Calculated properties

When tetragonal GeMn2 (I4/mmm) is calculated with r²SCAN-L, the N(E) within ~0.4 eV of EF is 0.844 states/eV per atom, the degree of spin polarisation around EF is 13.97 % and the maximum spin magnetic moment on a single atom is 2.994 Bohr magnetons. When a chlorine dopant on an oxygen site (Cl_O) in cubic Al2CuO4 (Fd-3m) (12.5% Cl substitution) is calculated with HSE, the N(E) within ~0.4 eV of EF is 0.000 states/eV per atom, the net spin magnetization integrated over the cell is 1 Bohr magnetons and the maximum spin magnetic moment on a single atom is 0.529 Bohr magnetons.